Calculated properties

vacancy-ordered double perovskite rubidium hexabromostannate(IV) (Fm-3m, no. 225); GGA-PBEsol; average volume per atom 33.3 Å3/atom
NbPt6Ni2 (C2/m), (100) surface, 11.0 Å film; r2SCAN+rVV10; work function 5.18 eV
Co2Pd7Ni5 (P3m1); SevenNet-l3i5 (machine-learned potential); formation energy per atom 0.07 eV per atom
Ga5N2P2Sb (Cm), neutral Ga-on-N antisite (1-fold site), 30-atom cell; HSE (remark: doubtful: a label or description may not fit the structure that was computed); density of electronic states g(E) within roughly 0.4 eV on either side of the Fermi level 0.114 states/eV per atom
hexagonal TaGe2 (tantalum digermanide) (P6222, no. 180), (11-20) surface plane, 6.6 Å slab; LDA; density of electronic states g(E) within roughly 0.2 eV on either side of the Fermi level 0.492 states/eV per atom
triclinic Cd10SSe5Te4 (P1, no. 1), neutral Cu_i, supercell size: 40 atoms, reference: pure elements; optB88-vdW (remark: doubtful: it includes the strain energy of another functional's geometry); defect formation enthalpy ΔH_f 1.80 eV
orthorhombic ScInGa2O6 (Imm2, no. 44); r2SCAN+D3(BJ) (remark: doubtful); directional harmonic mean hole mass ⟨1/m_h*⟩⁻¹ 3.319 m0
Ru2Pt3 (R-3m), (10-11) surface, 4.7 Å film; r²SCAN; work function 5.21 eV
orthorhombic CaZr2TeO8 (Cmmm, no. 65), Ba_Ca, 1/4 substitution; HSE; ΔE_sub 2.40 eV
cubic PdNiZnIn (F-43m, no. 216), (110) surface plane, 4.3 Å slab; GGA-PBEsol; surface energy per unit area 1.18 J/m²
monoclinic Y2VO5 (C2/c, no. 15), Fe_V, 1/4 substitution; HSE; calculated width of the largest electronic gap close to E_F 2.310 eV; calculated HOMO-LUMO energy gap ΔE_HL 2.310 eV; total spin magnetic moment of the cell 7 μB; largest single-site spin moment (m_max) 3.915 μB
trigonal Ag4CuIn3 (P3m1, no. 156), neutral V_In (site 2 of 3), supercell of 32 atoms; r²SCAN (remark: doubtful); density of electronic states g(E) within roughly 0.4 eV on either side of the Fermi level 0.260 states/eV per atom
SrSi2-type barium silicide, N_Si, 1/32 substitution; r2SCAN+rVV10; ΔE_sub 1.70 eV
triclinic Ba8ZnHg3As2P6 (P1, no. 1); GGA-PBEsol; average volume per atom 29.8 Å3/atom
tetragonal Bi2O2BrI (P4mm, no. 99), two-dimensional crystal, N = 2 layers; HSEsol; average electron effective mass 0.23 m0
Pt8GaCu7 (P2/m), far pair; sX-LDA; density of electronic states g(E) within roughly 0.4 eV on either side of the Fermi level 0.270 states/eV per atom
orthorhombic Mg2Pt4AlGa3 (Fmm2, no. 42); PET-MAD-S 1.6 (machine-learned potential); bulk modulus B 114 GPa
tetragonal Mn4CoNi15 (P4/mmm, no. 123), Cu_Mn (site 1 of 2), doped with 25% copper; HSE; density of electronic states g(E) within roughly 0.4 eV on either side of the Fermi level 0.323 states/eV per atom; spin polarization near the Fermi level -30.73 %; total spin magnetic moment of the cell 24.02 μB; largest single-site spin moment (m_max) 3.905 μB
monoclinic BaH4O2Br2 (C2/c, no. 15), N_O, 1/16 substitution; DSH; calculated width of the largest electronic gap close to E_F 5.358 eV; calculated HOMO-LUMO energy gap ΔE_HL 5.358 eV; total spin magnetic moment of the cell 1 μB
GeTe (R-3m), sheet, 1 layer; HSE; calculated lowest direct bandgap 1.223 eV
trigonal HfTi3As2P2 (P3m1, no. 156), (11-20) surface plane, 5.3 Å slab; HSE (remark: doubtful: it includes the strain energy of another functional's geometry); surface energy per unit area 1.71 J/m²
tetragonal Ca2Cu4GaSi3 (P-4m2, no. 115), neutral Ca_Cu (site 1 of 3), supercell size: 30 atoms, reference: pure elements; HSE (remark: doubtful: it includes the strain energy of another functional's geometry); defect formation enthalpy ΔH_f 2.30 eV
cubic Cu3PSe4 (copper selenophosphate) (P-43m, no. 215); GGA-PBEsol; density of electronic states g(E) within roughly 0.4 eV on either side of the Fermi level 0.385 states/eV per atom
rhombohedral CaSnO3 (calcium metastannate) (R-3, no. 148), (10-11) surface plane, 13.6 Å slab; r²SCAN; calculated lowest direct bandgap 2.783 eV